Simulation summary

crystal	symmetry	system	method	remark	result
gas-phase dissociation ScHEt2⁺ → ScHEt + C2H5⁺	-	-	ωB97M-V//ωB97X-D3(BJ)	not checked against measurements	reaction energy for dissociation at 0 K 3.27 eV
vacant O site near the boundary between non-crystalline Al$_2$O$_3$ and non-crystalline InGaZnO$_4$	-	at a depth of 2.4 Å in amorphous InGaZnO$_4$ from interface 1, with 2 Ga and 1 Zn nearest neighbors	r2SCAN	one site in one model; a nearby site is lower; a lower state of another sort isn't counted; not converged with the cell's size; a lower structure may be missing; the same calculation in HSE06 missed its lab check	effective electron correlation energy, U_eff, of the defect in charge state +1 -0.57 eV
CuAl2-type AgIn$_2$	-	(110) single crystal, in-plane transport perpendicular to [1$\bar{1}$1], fully diffuse surface scattering (p = 0)	r²SCAN + a Boltzmann size-effect model	not checked against measurements; its bulk resistivity comes from a calculation that missed its lab check	ρ$_{film}$ (5 nm, 295 K) 19.9 μΩ cm; ρ$_{film}$ (10 nm, 295 K) 16.9 μΩ cm; ρ$_{film}$ (20 nm, 295 K) 15.2 μΩ cm
Co	P63/mmc	randomly placed interstitial H atoms, 12.0 per 100 lattice sites, begun with parallel moments	PBEsol	-	theoretical density 9.32 g cm⁻³; volume dilatation referred to a perfect lattice of as many sites (uncertain by no less than 0.5 percentage points) 2.2 %
gas-phase protolysis CoCp(CO)2 + N2H4 → Co(NH2NH)(CO)2 + CpH	-	-	transition-state theory with Eckart tunneling on ωB97M-V//ωB97X-D3(BJ)	this method missed its lab check on rates	log10 k$_{HPL}$ at 100 °C (k in cm³/molecule/s) -36.4; log10 k$_{HPL}$ at 200 °C (k in cm³/molecule/s) -31.9; log10 k$_{HPL}$ at 300 °C (k in cm³/molecule/s) -28.9; log10 k$_{HPL}$ at 400 °C (k in cm³/molecule/s) -26.7
vitreous Si$_4$O$_5$N$_2$	-	one CO2 molecule, at rest in the lowest-energy site of one cell, centered 2.7 Å from the nearest atom of the pristine glass, shortest contact C–O 2.74 Å	r²SCAN+rVV10	a learned potential made the glass; for the intact gas, which may also react with the glass	ω$_{harm}$ of the guest (7th highest mode, fixed host) 110 cm^-1; ω$_{harm}$ of the guest (8th highest mode, fixed host) 100 cm^-1; ω$_{harm}$ of the guest (9th highest mode, fixed host) 70 cm^-1
diamond cubic Si	Fd-3m	S on Si's site, net spin 1 μB at charge +1 and 0 μB at charge 0	HISS	such barriers missed their lab check, and real ones can be far lower	ΔE$_b$ for e⁻ capture (Marcus), initial charge state +1 0.54 eV
HfO2	Pca21	N migration by the interstitial mechanism, path: the lowest for long-range travel along one line, charge -3	HSE06	depends on the cell's size; a rival form or path lies close; not checked against measurements	lowest principal value of the elastic dipole difference, saddle point minus orientation-averaged ground state (positive = expansive) -9.6 eV; intermediate principal value of the saddle-point elastic dipole tensor relative to the orientation-averaged ground state (positive = expansive) -8.0 eV; max. principal value of the migration dipole tensor, transition state minus orientational average of the ground state (> 0 for expansion) 6.4 eV
gaseous AlH2(OSiH3)⁺	-	doublet, cation of: dihydrido(siloxo)aluminium	ωB97X-D3(BJ)	-	shortest central atom–ligand distance d(Al–H) 1.547 Å; longest centre–ligand distance r$_{max}$(Al–H) 1.720 Å; Al–O distance 1.666 Å; H–Al–H valence angle 136 deg; smallest ∠(H–Al–O) 75 deg; largest ∠H–Al–O 149 deg
monoclinic Ga$_2$O$_3$	-	O-site C, charge +3, spin 1/2, on the O site with 3 Ga at a mean 1.91 Å, about C1 symmetry, nucleus: O with 1 C at 1.37 Å and 2 Ga at 1.94 to 2.20 Å, 1.37 Å from the atom with the most spin	r²SCAN on HSE06 geometries	this charge is never the stable one	¹⁷O NQCC -6.77 MHz; Voronoi spin population of the atom 0.077 electrons
a-SiO$_2$ (4.1 OH/nm²)	-	reaction O-H* + Mo(NtBu)2(NMe2)2 → O-Mo(NtBu)2(NMe2)* + HNMe2 (Mo(NtBu)2(NMe2)2 = bis(tert-butylimido)bis(dimethylamido)molybdenum) at a full inhibitor layer of butylphosphonic acid (bound by BuPO3H2 + OH* → PC4H10O3* + H2O; 3.4 per nm²), surface cell area 1.45 nm², p = 10 Pa	transition-state theory on rev-vdW-DF2//r²SCAN+rVV10	not checked against measurements; from a constrained structure, not a true saddle; one patch of a glass that a learned potential made; the slab has a lower form; with estimated vibrations	decadic logarithm of the rate coefficient in s⁻¹ for reaction out of the adsorbed state at 250 °C -42.9
MgZn2-type ScOs$_2$	-	-	RPBE + Boltzmann transport	the same calculation in r2SCAN missed its lab check; the mean free path is too short for Boltzmann transport to be reliable	electron mean free path λ along a at 295 K, from the ρλ product and the phonon-limited resistivity 1.67 nm; electron mean free path λ along c at 295 K, from the ρλ product and the phonon-limited resistivity 1.69 nm; a-axis electron mean free path at 295 K (current-weighted average) 1.96 nm; current-weighted electron mean free path along the c axis at 295 K 1.91 nm
gaseous AlO2	-	name: aluminium dioxide	PBE0-D3(BJ)//ωB97X-D3(BJ)	not checked against measurements	vertical IP 10.33 eV; E(neutral) − E(anion) with both at the neutral equilibrium geometry 3.82 eV; adiabatic electron affinity EA_ad 3.99 eV; anion VDE 3.97 eV
Cu$_2$O(100) surface bearing 5.6 bridging OH groups per nm², representing the native oxide of copper	-	reaction O-H* + MoCl5 → O-MoCl4* + HCl, supercell area of 1.43 nm²	optB88-vdW//r²SCAN+rVV10	r2SCAN+rVV10 missed its lab check on barriers; a lower path may exist	apparent barrier (transition state vs. separated reactants) -1.73 eV
bixbyite In$_2$O$_3$	Ia$\bar{3}$	Ge–C defect pair ($\mathrm{Ge_{In}}$–$\mathrm{C_{O}}$), charge +3, C1 symmetry, local vibrational mode: the highest of 4, mainly a stretch of O-C	r2SCAN	its lab check passed, but had no case like this	harmonic vibrational wavenumber 1390 cm^-1; harmonic vibrational wavenumber after ¹²C → ¹³C isotopic substitution of the defect's C 1354 cm^-1; ω$_{harm}$ (¹⁶O→¹⁸O, one O at 1.28 Å from defect C) 1366 cm^-1
MoF$_6$/β-Si$_3$N$_4$(0001) with 6.0 NH$_2$ and 6.0 NH per nm²	-	adsorbed as the whole molecule, 0.67 per square nanometre	r²SCAN+rVV10	the gap nearly closes, so it's sensitive to the cell and method; at best metastable, as a reacted form is lower in r2SCAN+rVV10	closest bonding distance of adsorbate Mo to surface N 2.23 Å; d$_{min}$(H···F) for N-H···F hydrogen bonds donated by the surface 2.15 Å; largest-magnitude change in Mo-F bond length on adsorption (signed) 0.054 Å
one Ag atom on free-standing monolayer 1T-SnS2 with two S vacancies, one in each face and as close as they can be	-	-	r²SCAN+rVV10	not checked against measurements	through-sheet diffusion barrier from where the atom lands 0.67 eV; through-sheet diffusion barrier from the deepest site 0.75 eV
La$_3$Ni$_4$Si$_4$	Immm	r2SCAN-optimized geometry with lattice parameters a < b < c	r2SCAN	-	average carrier speed at the Fermi level 3.46 ×10⁵ m/s
SiH$_4$ on clean NiAl(110)	-	adsorbed as the whole molecule, 1.08 per square nanometre	RPBE	partly dissociated, with a bond stretched by over 18%	closest bonding distance of adsorbate Si to surface Ni 2.34 Å
perovskite SrTiO$_3$ supercell of 8 formula units with 1 Sr replaced by Bi and another 1 by Li	-	most favorable arrangement found, cell and ions relaxed, space group P4mm, referred to pseudo-cubic axes a ≤ b ≤ c	r²SCAN+rVV10	not checked against measurements; omits the quantum motion that keeps real SrTiO3 non-polar; includes local shifts around the defects	mean Ti polar displacement ⟨u$_a$⟩ 0.000 Å; average polar shift of Ti in the b direction 0.000 Å; mean Ti polar displacement along the c axis 0.190 Å
gaseous Y(SH)2⁺	-	singlet, cation of: bis(sulfanyl)yttrium	ωB97X-D3(BJ)	-	distance between the central Y atom and a coordinating S atom 2.436 Å; S–Y–S valence angle 113 deg
Ge(100)-(2×1), with one OH and one H on each dimer, and every OH on the same side of the row	-	band of the rock of CH3 bonded to C (the 2nd highest in wavenumber of 3 such; 3 modes per cell) at the reacting site after the step O-H* + Hf(NEtMe)4 → O-Hf(NEtMe)3* + HNEtMe, 1.3 nm² cell	r²SCAN+rVV10	not checked against measurements; this method's intensities are noisy on Si and Ge, and weak ones by twofold or more; the product may have lower forms	IR intensity per cell with the field normal to the surface 17 km/mol
amorphous Ga-Zn oxide (Ga:Zn = 1:5)	-	O atom (of a hydroxyl; neighbours Zn at 1.98 Å (which has 4 O), Zn at 2.02 Å (4 O), Zn at 2.06 Å (4 O); H at 0.970 Å; 0.97 Å from the defect) at interstitial H (charge -1; as a hydroxyl; nearest metals Zn at 2.5 Å, Zn at 2.5 Å, Zn at 2.6 Å, Zn at 2.6 Å and Zn at 3.1 Å)	HSE06 ΔSCF on r²SCAN geometries	a learned potential made the glass; metals trap two of the electrons, and in HSE06 such forms are almost never as stable as charge +1; includes a lasting rearrangement of the glass; without the cell's charged background, about 0.2 eV higher per unit of positive charge	O 1s core-level binding energy shift relative to the O average in the defect-free film 1.96 eV
B in place of one Ni atom 0.7 Å below the Ni-terminated δ-Ni2Si(100) surface	-	axes b < a < c	rev-vdW-DF2	-	signed vertical distance of B above the clean slab's top atoms -0.91 Å; off-center displacement of B 0.36 Å; distance from the boron atom to its nearest silicon neighbor 2.10 Å; distance from the boron atom to its nearest nickel neighbor 2.11 Å; partial charge on B from Bader analysis -0.62 e; maximum host-atom displacement 0.42 Å
Al$_3$Sc	Pm$\bar{3}$m	manganese on an aluminum site at an antiphase domain boundary lying on (111), displacement vector 1/2[1$\bar{1}$0]	r2SCAN	-	μ(Mn) at the nearest site to the fault plane 3.71 μ_B; magnetic moment of the manganese atom at a site remote from the fault plane 3.70 μ_B
decomposition of surface-bound CH$_3$CO to surface-bound CH$_2$CO and hydrogen adatom on Ru(10$\bar{1}$5)	-	-	optB88-vdW//rev-vdW-DF2	the same calculation in rev-vdW-DF2 missed its lab check	activation energy (E$_a$) relative to the adsorbed reactant state 0.50 eV
HfZrO4	Cmmm	Au on Hf's site	G0W0@r²SCAN + r²SCAN relaxation energies	spin-orbit coupling matters here, and is left out; less sure for a partly filled d or f shell; a charge may not be stable; the host's gap may be too narrow; not converged with the cell's size; not checked against measurements	transition level ε(+/0) measured from the VBM 1.78 eV; transition level ε(0/-) measured from the VBM 1.64 eV
thorium at the coincidence-lattice interface of iridium (111) with the oxygen-terminated (0001) face of α-quartz SiO$_2$	-	Γ = 1/0.83 atoms/nm², 13:4 interface supercell, twisted by 13.9°, SiO$_2$ lattice strained -0.4% and -0.4%	RPBE	not checked against measurements; an idealized interface, with no sites tried inside the SiO2; the partner has distorted	minimum segregation energy over all sites, relative to a substitutional site in bulk Ir (negative if bound) -6.94 eV
gaseous BBr⁻	-	doublet, anion of: boron monobromide	ωB97X-D3(BJ)	-	net atomic charge of boron in the Hirshfeld scheme -0.59 e; net atomic charge of bromine in the Hirshfeld scheme -0.41 e; Hirshfeld spin on B 0.87; Hirshfeld spin on Br 0.13
SiBr$_2$I/TiSi(210) adsorption system (Si-terminated surface, crystal axes chosen so that b < c < a)	-	-	rev-vdW-DF2	some starts fell apart, so it may be short-lived	adsorbate net charge from Bader charge analysis -0.72 e; adsorption-induced work function change at a coverage of one adsorbate per 0.97 nm² 0.43 eV; highest harmonic wavenumber of the adsorbate 385 cm^-1
RhSi	P2$_1$3	Rh-on-Si antisite	PBEsol + dilute-defect thermodynamics	not checked against measurements	E$_f$,eff (low T, stoichiometric composition) 2.06 eV
clean W(110) surface	-	reaction Ru(EtCp)2 → C14H17Ru* + H* (by C-H scission; Ru(EtCp)2 = bis(ethylcyclopentadienyl)ruthenium) at a full inhibitor layer of acetic acid (bound by AcOH → C2H3O2* + ½ H2; 7.4 per nm²), less one molecule per cell,, surface cell area 1.48 nm², p = 10 Pa	transition-state theory on rev-vdW-DF2//r²SCAN+rVV10	not checked against measurements; assumes that the H is carried off; with estimated vibrations	log10(net TOF / s⁻¹) at 150 °C, without competing reactions -17.1; log10(net TOF / s⁻¹) at 250 °C, without competing reactions -14.2; log10(net TOF / s⁻¹) at 350 °C, without competing reactions -12.2